{"compound": "monoclinic HfO2", "space_group": "No. 14", "system": "ruthenium replacing hafnium (RuHf), charge +1, spin 3/2, about C1 symmetry", "method": "HSE06", "total hafnium spin population [electrons]": 0.03, "total oxygen spin population [electrons]": 0.81, "total ruthenium spin population [electrons]": 2.16}